{"compound": "Cd3Be3S4Se2", "space_group": "#156", "method": "revTPSS", "calculated band-gap energy [eV]": 1.07}
{"compound": "Ge3Si3N8", "space_group": "#6", "system": "+2.25% biaxial strain in the (001) plane, other dimensions held", "method": "GGA-PBEsol", "average nearest-neighbor distance ⟨d_NN⟩ [angstrom]": 1.785, "shortest Ge nearest-neighbour distance [angstrom]": 1.834, "first-shell Ge bond distance (max.) [angstrom]": 1.886}
{"compound": "Nb", "space_group": "Im-3m", "method": "WC", "DOS within ~0.2 eV of E_F [states/eV per atom]": 1.493, "mean Fermi speed [10⁵ m/s]": 5.701}
{"compound": "monoclinic Cr3Se4", "method": "GGA-PBE", "net magnetic moment μ [μB/atom]": 1.42}